Formula & System & Method & Remark & Result \\
\hline
a-InGaZnO$_{4}$ & reaction Zn-O + HF → Zn-F + H-O of one molecule with one Zn-O bond, one site picked for a low TS, d(Zn–O) = 2.05 Å, CN(attacked Zn) = 4 O, CN(leaving O) = 2 Ga + 2 Zn, angles to the bond at O = 99°, 113°, 126° & PBE0-D3(BJ) on r2SCAN+rVV10 geometries & a learned potential made the glass & calculated gap of the cell at Γ (before the molecule comes) 3.34 eV \\
α-cristobalite SiO$_{2}$(101) with 4.9 Q³ silanols/nm² & C atom (in C10H24MoN3; bonded to 3 H and N; one of 2 alike) of the adsorbed product of the step O-H* + Mo(NtBu)2(NMe2)2 → O-Mo(NtBu)2(NMe2)* + HNMe2, surface coverage 0.61 nm⁻² & r2SCAN ΔSCF on r2SCAN+rVV10 geometries & not checked against measurements; the product may have lower forms & core-level C 1s binding-energy shift (relative to C bonded to 3 H and N in gaseous Mo(NtBu)2(NMe2)2) 0.47 eV; initial-state part of the C 1s shift (relative to C bonded to 3 H and N in gaseous Mo(NtBu)2(NMe2)2) 0.97 eV; final-state (screening) part of the C 1s shift (relative to C bonded to 3 H and N in gaseous Mo(NtBu)2(NMe2)2) -0.50 eV \\
a free-standing (-101) film of 6 cation layers cut from monoclinic (P21/c) HfO2 & bare & one-shot HSE06 on r2SCAN+rVV10 orbitals and geometries & not checked against measurements; the k-mesh can miss a band edge & ionisation energy (mean of both faces) 7.55 eV; electron affinity (mean of both faces) 1.51 eV; calculated band gap (counting any surface states) 6.0 eV \\
reaction Ru(EtCp)(dmpd)* + H* → Ru(EtCp)* + Hdmpd* on Ru(0001) & Hdmpd: 2,4-dimethyl-1,3-pentadiene, dmpd: 2,4-dimethylpentadienyl & r2SCAN+rVV10//rev-vdW-DF2 & the same calculation in rev-vdW-DF2 missed its lab check; an adsorbed state has a lower form, perhaps behind a barrier; the path may rise further; only an estimate, as no saddle converged & activation barrier from the separately adsorbed reactants 1.13 eV \\
Si(100)-(2×1), with one H on each dimer atom, then modified (H replaced by Cl: 3.4 per nm²) & recoil ejection of SiCl from the surface, kick along the outward normal to the group SiCl as a whole, which has 3 Si-Si bonds to the surface and whose Si lies 1.96 Å below the highest atom, 1.18 nm² cell at 0 K, one trajectory after a recoil of 10.13 eV & r2SCAN molecular dynamics & - & kinetic energy of the SiCl along the normal (at 9.46 fs) 9.13 eV; kinetic energy of the SiCl along the normal (at 19.61 fs) 6.96 eV; kinetic energy of the SiCl along the normal (at 32.69 fs) 4.42 eV; kinetic energy of the SiCl along the normal (at 47.8 fs) 3.02 eV; kinetic energy of the SiCl along the normal (at 65.4 fs) 2.20 eV; kinetic energy of the SiCl along the normal (at 85.2 fs) 1.51 eV \\